DFT results

K$_{3}$AsP$_{2}$ (space group C2/c, no. 15), [100] axis strained uniaxially by +0.8% by PET-MAD-S 1.6 (machine-learned potential) → energy relative to the unstrained cell 0.092 meV/atom, uniaxial stress, positive in tension 0.113 GPa
36H-SiC (space group P3m1), -2.25% biaxial strain in the (0001) plane, other dimensions held by MEAM (force field) → energy relative to the unstrained cell 20.41 meV/atom, mean in-plane stress, positive in tension -14.56 GPa
Li$_{2}$MgBr$_{4}$ (space group Cmmm, no. 65), [010] axis strained uniaxially by +0.8% by LDA → energy relative to the unstrained cell 0.145 meV/atom, uniaxial stress, positive in tension 0.303 GPa
η-AuSn4 (space group Ccce), +3.6% uniaxial strain along [100] by r²SCAN (remark: doubtful) → energy relative to the unstrained cell 5.466 meV/atom